First-principles data

Hf2Mo (Cmcm), on the lattice of Ta2Mo; MACE-MPA-0 (machine-learned potential); frequency of the lowest Γ-point optical mode (negative values denote imaginary frequencies) 75.42 cm⁻¹
C (Fd-3m), +2.25% shear strain between [001] and [110]; HISS; frequency of the lowest Γ-point optical mode (negative values denote imaginary frequencies) 1403 cm⁻¹
RuNi8 (I4/mmm); MACE-MPA-0 (machine-learned potential); frequency of the lowest Γ-point optical mode (negative values denote imaginary frequencies) 152.7 cm⁻¹
O (P42/mnm), at 4.5 GPa; r²SCAN+D3(BJ) (remark: doubtful: two programs disagree under rVV10); frequency of the lowest Γ-point optical mode (negative values denote imaginary frequencies) 37.43 cm⁻¹
CoB (cobalt monoboride) (P63/mmc); HISS; frequency of the lowest Γ-point optical mode (negative values denote imaginary frequencies) 290.9 cm⁻¹
La3Y3Zn3Mg2Al (Imm2); PBEsol; frequency of the lowest Γ-point optical mode (negative values denote imaginary frequencies) 42.87 cm⁻¹
SnZnSe2 (R3m); vdW-DF2; frequency of the lowest Γ-point optical mode (negative values denote imaginary frequencies) 28.73 cm⁻¹
Sc2LaSi6 (P6/mmm); PET-OMat-S (machine-learned potential); frequency of the lowest Γ-point optical mode (negative values denote imaginary frequencies) -69.30 cm⁻¹
BaHgO2 (P63/mmc); PBEsol; frequency of the lowest Γ-point optical mode (negative values denote imaginary frequencies) 13.80 cm⁻¹; average lattice thermal conductivity at room temperature 6.589 W/(m K); κ_L (⊥ c, 300 K) 5.310 W/(m K); lattice thermal conductivity κ_L along c at room temperature 9.148 W/(m K); Tr(κ_L)/3 at room temperature with zero isotopic mass variance 6.624 W/(m K)
YAlTe2 (Pm); PET-MAD-S 1.6 (machine-learned potential); frequency of the lowest Γ-point optical mode (negative values denote imaginary frequencies) 21.51 cm⁻¹
RbHS (rubidium bisulfide) (Cmcm), -2% biaxial strain in the (001) plane; r²SCAN; frequency of the lowest Γ-point optical mode (negative values denote imaginary frequencies) 49.90 cm⁻¹; mean high-frequency relative permittivity 2.747; isotropically averaged refractive index n(λ → ∞) 1.657
RhCoP (P4/nmm); PET-OMat-S (machine-learned potential); frequency of the lowest Γ-point optical mode (negative values denote imaginary frequencies) 110.2 cm⁻¹
VW (Fd-3m), -0.75% biaxial strain in the (111) plane; HSE06; frequency of the lowest Γ-point optical mode (negative values denote imaginary frequencies) 193.0 cm⁻¹
ScIr2Ga (Fm-3m); HSE06; frequency of the lowest Γ-point optical mode (negative values denote imaginary frequencies) 163.1 cm⁻¹
ferroelectric lithium metaniobate, +1.2% shear strain between [0001] and [1-100]; r²SCAN; frequency of the lowest Γ-point optical mode (negative values denote imaginary frequencies) 155.0 cm⁻¹; mean high-frequency relative permittivity 4.898; isotropically averaged refractive index n(λ → ∞) 2.213; vs experimental value: unstrained LiNbO3 (R3c): electronic permittivity 4.5 (single crystal, at 1060 nm, square of refractive index at 1.06 um), refractive index 2.2 (at 1550 nm)
Ti4PtLi (P4/mmm); PET-OMat-S (machine-learned potential); frequency of the lowest Γ-point optical mode (negative values denote imaginary frequencies) 103.8 cm⁻¹
TiS (P-62m); r²SCAN; frequency of the lowest Γ-point optical mode (negative values denote imaginary frequencies) 104.3 cm⁻¹
SrLaPSe (R3m), +0.8% biaxial strain in the (0001) plane; r²SCAN; frequency of the lowest Γ-point optical mode (negative values denote imaginary frequencies) 92.74 cm⁻¹; mean high-frequency relative permittivity 7.241; isotropically averaged refractive index n(λ → ∞) 2.691
Mg2ScCu (F-43m); PBEsol; frequency of the lowest Γ-point optical mode (negative values denote imaginary frequencies) 119.9 cm⁻¹; electron-phonon interaction constant lambda 0.249; electron mean free path at room temperature 8.235 nm
Y3SiC (Pm-3m), on the lattice of Sc3SiC; PBEsol; frequency of the lowest Γ-point optical mode (negative values denote imaginary frequencies) 137.4 cm⁻¹
Na2SnSTe2 (P3m1); PET-OMAD-S (machine-learned potential); frequency of the lowest Γ-point optical mode (negative values denote imaginary frequencies) 41.12 cm⁻¹
YScAs (P4/nmm); PBEsol; frequency of the lowest Γ-point optical mode (negative values denote imaginary frequencies) 108.3 cm⁻¹; phonon-induced electrical resistivity parallel to the basal plane at room temperature 29.00 μΩ·cm; 300 K lattice-scattering resistivity along c 210.3 μΩ·cm; electron-phonon interaction constant lambda 0.300; electron mean free path at room temperature 4.511 nm
Ti4InGeC2 (P-6m2); PBEsol; frequency of the lowest Γ-point optical mode (negative values denote imaginary frequencies) 77.33 cm⁻¹; phonon-induced electrical resistivity parallel to the basal plane at room temperature 15.12 μΩ·cm; 300 K lattice-scattering resistivity along c 36.20 μΩ·cm; electron-phonon interaction constant lambda 0.231; electron mean free path at room temperature 10.41 nm
Ga2AlPSb2 (P3m1), +1% biaxial strain in the (10-10) plane; PBEsol; frequency of the lowest Γ-point optical mode (negative values denote imaginary frequencies) 43.27 cm⁻¹